Calculated properties

When a suspended 8-cation-layer-thick TiO$_2$ membrane cut parallel to the (100) plane of anatase (I41/amd) (2×1 cell, with 2 × (O replaced by 2 F) on each face per 72 Å² cell) is calculated with PBEsol on r²SCAN+rVV10 geometries (remark: not checked against measurements), the surface energy (mean of both faces, relative to the crystal and free HF and H2O at 0 K) is 0.0 J/m², the energy change from the bare film (per O replaced by 2 F, taking up HF and giving off H2O, negative if favorable) is -1.497 eV and the magnitude of the difference between its faces' vacuum levels is 0.00 eV.
When a free-standing (112) slab of tetragonal (P42/nmc) HfO$_2$ with 6 cation layers (indexed with a = 3.6 Å, b = 3.6 Å, c = 5.2 Å, no adsorbates, symmetry imposed) is calculated with r²SCAN+rVV10 (remark: not checked against measurements; keeps its phase only while its symmetry is held), the surface energy (mean of both faces) is 2.1 J/m², the energy relative to the bulk monoclinic (P21/c) phase is 913.5 meV per cation, the energy above the lowest structure found for this film is 90 meV per cation and the magnitude of the difference between its faces' vacuum levels is 0.00 eV.
We ran HSE06 on r²SCAN+rVV10 geometries on a free-standing (110) film of 7 cation layers cut from zinc blende (F-43m) GaN (indexed on a 4.5 × 4.5 × 4.5 Å cell, bare) (remark: not checked against measurements) and found that its surface energy (mean of both faces) is 1.9 J/m², its energy relative to the bulk wurtzite (P63mc) phase is 511.6 meV per cation, its energy of the crystal that it was cut from relative to the bulk wurtzite (P63mc) phase is 18.1 meV per cation and its magnitude of the difference between its faces' vacuum levels is 0.00 eV.
When a free-standing (111) film of 2 cation layers cut from polar orthorhombic (Pca21) ZrO2 (polar axis c, with 4 H2O taken up on each face and 1 × (H⁺ taken off on the positive face and H⁺ added on the negative face) per 46 Å² cell) is calculated with LDA on r²SCAN+rVV10 geometries (remark: not checked against measurements), the surface energy (mean of both faces, relative to the crystal and free H2O at 0 K) is -0.7 J/m², the energy relative to the bulk monoclinic (P21/c) phase and free H2O at 0 K is -471.0 meV per cation, the energy of the crystal that it was cut from relative to the bulk monoclinic (P21/c) phase is 40.1 meV per cation and the energy change from the bare film (per cell, taking up H2O, negative if favorable) is -12.135 eV.